Calculated properties

Crystal; Symmetry; Case; Functional; Remark; Result; measured
CePtNi3Pd; Imma; -; SevenNet-0 (machine-learned potential); -; "G_VRH 45.20 GPa; Hill-averaged Young's modulus 123.3 GPa; isotropic Poisson ratio (VRH) 0.365; v_L (polycrystal) 4.382 km/s; transverse sound velocity v_t of the polycrystalline aggregate 2.023 km/s; Debye characteristic temperature from elastic data 272.2 K"; -
Ba2CN2Cl2; C2/m; -; r²SCAN; -; "G_VRH 12.53 GPa; Hill-averaged Young's modulus 33.96 GPa; isotropic Poisson ratio (VRH) 0.356; v_L (polycrystal) 3.899 km/s; transverse sound velocity v_t of the polycrystalline aggregate 1.845 km/s"; -
Mn2Fe3Pt5; P4/mmm; using the Mn2Fe3Ni5 cell parameters; MACE-MPA-0 (machine-learned potential); -; "G_VRH 218.0 GPa; Hill-averaged Young's modulus 563.1 GPa; C11 789.8 GPa; C12 156.1 GPa; C13 355.2 GPa; C33 768.0 GPa"; -
CaAuAs; I41md; -; PET-OMAD-S (machine-learned potential); -; "G_VRH 22.15 GPa; Hill-averaged Young's modulus 60.06 GPa; relative energy E_rel (reference: P-6m2 structure) 17.79 meV per atom; isotropic Poisson ratio (VRH) 0.356; v_L (polycrystal) 3.590 km/s; transverse sound velocity v_t of the polycrystalline aggregate 1.699 km/s"; -
Ag2ZrCl6; R-3; -; rev-vdW-DF2; -; "G_VRH 6.89 GPa; Hill-averaged Young's modulus 18.79 GPa; C11 32.27 GPa; C12 20.81 GPa; C13 16.32 GPa"; -
Re3SnS4Te4; R3m; -; MACE-MPA-0 (machine-learned potential); -; "G_VRH 13.54 GPa; Hill-averaged Young's modulus 34.38 GPa; C11 75.68 GPa; C12 30.22 GPa; C13 12.26 GPa; C33 19.55 GPa"; -
rock-salt tin selenide; Fm-3m; -; r²SCAN+rVV10; -; "G_VRH 32.93 GPa; Hill-averaged Young's modulus 82.50 GPa; relative energy E_rel (reference: Pnma structure) 35.00 meV per atom; isotropic Poisson ratio (VRH) 0.253; v_L (polycrystal) 4.038 km/s; transverse sound velocity v_t of the polycrystalline aggregate 2.322 km/s"; "SnSe (Pnma): transverse speed of sound = 1250 m/s, or 1.25 km/s (ultrasonic pulse echo); SnSe (α, Pnma): shear modulus = 16 GPa, Young's modulus = 39 GPa, Poisson's ratio = 0.22, longitudinal speed of sound = 2717 m/s, or 2.717 km/s"
MnAg5; Amm2; -; PET-OMat-S (machine-learned potential); not the ground state; "G_VRH 28.05 GPa; Hill-averaged Young's modulus 75.86 GPa; isotropic Poisson ratio (VRH) 0.352; v_L (polycrystal) 3.612 km/s; transverse sound velocity v_t of the polycrystalline aggregate 1.726 km/s; Debye characteristic temperature from elastic data 222.7 K"; -